Simulation summary

bilayer of α-In2Se3 (fourfold side down) midway between AbBcA BcCaB and AbBcA CaAbC stacking, site order: bottom to top, uppercase = anion
functional: rev-vdW-DF2
remark: not checked against measurements; rough, as the gap is nearly or fully closed; a layer's own planes slip at some shifts, so it may keep its form only by symmetry; sensitive to the choice of valence shells
energy relative to AbBcA BcCaB stacking: 29.35 meV per unit cell
spacing of the atomic planes bounding the van der Waals gap: 3.114 Å

pseudomorphic Ni overlayer on V(110), 3-ML overlayer
functional: r²SCAN+rVV10
remark: the slab's magnetism may be an artefact
surface work function: 4.65 eV
shortest distance between the first layer and substrate V atoms: 2.43 Å
net Bader charge per atom of the first layer: -0.40 e
surface-layer spin moment per atom, magnitude, from Hirshfeld analysis: 0.87 Bohr magnetons
d-band center of the topmost atomic layer (EF = 0): -1.57 eV

gas-phase reaction Se(NMe2)2 → Se(NMe2) + NMe2
functional: a collision-limit estimate on r²SCAN-D4//PBE0-D3(BJ)
remark: not checked against measurements
log10(k∞,max/s⁻¹) at 200 °C: 3.4
log10(k∞,max/s⁻¹) at 300 °C: 6.3
log10(k∞,max/s⁻¹) at 400 °C: 8.3

bare α-Al2O3(0001), ordered monolayer of the alcohol C4H10O (R-OH → RO* + H*, R = butyl, H* on a surface anion), 2.56 molecules per nm², 1 per cell
functional: rev-vdW-DF2
remark: this kind of calculation missed its lab check
SAM thickness (uncoated surface's top atom to molecules' top atom, H atoms excluded): 3.4 Å

the gas-phase oxidative addition RhCp + CH3OH → RhH(CH3O)Cp
functional: transition-state theory with Eckart tunneling on ωB97M-V//ωB97X-D3(BJ)
remark: this method missed its lab check on rates; needs a change of spin, so may be far slower; may be far slower at low pressure
log10 of the per-collision reaction probability for the singlet pathway at 100 °C in the high-pressure limit: -8.0
log10 of the per-collision reaction probability for the singlet pathway at 200 °C in the high-pressure limit: -7.6
log10 of the per-collision reaction probability for the singlet pathway at 300 °C in the high-pressure limit: -7.2
log10 of the per-collision reaction probability for the singlet pathway at 400 °C in the high-pressure limit: -6.9

the gas-phase oxidative addition Ir(acac)(CO)2 + H2 → IrH2(acac)(CO)2, acac: acetylacetonate
functional: ωB97X-D3(BJ)
molar reaction entropy ΔrS at T = 298 K and p = 1 bar: -102.9 J/(mol K)
change in zero-point energy on reaction: 18.1 kJ mol⁻¹

2H-WSe2 (P63/mmc), Ta on W's site, with the pure elements as reservoirs
functional: r²SCAN+rVV10 with HSE06 band edges
remark: not checked against measurements
formation energy with the Fermi level at midgap: -1.36 eV
most stable charge state with the Fermi level at midgap: -1 e

gas-phase insertion MoH2Cp2 + SiF2 → MoH(SiHF2)Cp2
functional: transition-state theory with Eckart tunneling on r²SCAN-D4//ωB97X-D3(BJ)
remark: the same calculation in ωB97M-V missed its lab check on rates; part of the path wasn't followed, so the barrier may be higher; may be far slower at low pressure
base-10 logarithm of the limiting high-pressure rate constant k∞ in cm³ molecule⁻¹ s⁻¹ at 100 °C: -14.5
base-10 logarithm of the limiting high-pressure rate constant k∞ in cm³ molecule⁻¹ s⁻¹ at 200 °C: -14.5
base-10 logarithm of the limiting high-pressure rate constant k∞ in cm³ molecule⁻¹ s⁻¹ at 300 °C: -14.5
base-10 logarithm of the limiting high-pressure rate constant k∞ in cm³ molecule⁻¹ s⁻¹ at 400 °C: -14.4